Calculated properties

At the PBEsol+DMFT level, Rh4Co2Al3Pt3 (space group Cmmm, orthorhombic) (2 + 2 superlattice) shows a maximum long-time d-shell magnetic moment in the paramagnetic phase of 1.644 μ_B, a max. instantaneous d moment of 1.961 μ_B and a quasiparticle mass enhancement 1/Z of 1.903.
According to PBEsol+DMFT, FePtCo2Pd8 (space group Pm, monoclinic) has a maximum long-time d-shell magnetic moment in the paramagnetic phase of 2.969 μ_B and a max. instantaneous d moment of 3.079 μ_B.
At the PBEsol+DMFT level, CuNi (space group P-3m1, trigonal) (4 + 4 superlattice) shows a maximum long-time d-shell magnetic moment in the paramagnetic phase of 0.324 μ_B, a max. instantaneous d moment of 1.034 μ_B and a quasiparticle mass enhancement 1/Z of 2.172.
According to PBEsol+DMFT, alpha-VIr (space group Cmmm) has a maximum long-time d-shell magnetic moment in the paramagnetic phase of 0.286 μ_B, a max. instantaneous d moment of 1.841 μ_B and a quasiparticle mass enhancement 1/Z of 1.342.
At the PBEsol+DMFT level, Ti4CrWAl2Ga2 (space group P2/m, monoclinic) (2 + 2 superlattice) shows a maximum long-time d-shell magnetic moment in the paramagnetic phase of 3.669 μ_B and a max. instantaneous d moment of 3.882 μ_B.
According to PBEsol+DMFT, FeNi4 (space group I4/m, tetragonal) has a maximum long-time d-shell magnetic moment in the paramagnetic phase of 2.454 μ_B and a max. instantaneous d moment of 2.707 μ_B.
At the PBEsol+DMFT level, NbMoCN (space group P-3m1, trigonal) (2 + 2 superlattice) shows a maximum long-time d-shell magnetic moment in the paramagnetic phase of 0.183 μ_B, a max. instantaneous d moment of 1.740 μ_B and a quasiparticle mass enhancement 1/Z of 1.143.
According to PBEsol+DMFT, Ti2AgAu (space group Pmm2, orthorhombic) (1 + 1 superlattice) has a maximum long-time d-shell magnetic moment in the paramagnetic phase of 0.634 μ_B, a max. instantaneous d moment of 1.770 μ_B and a quasiparticle mass enhancement 1/Z of 1.653.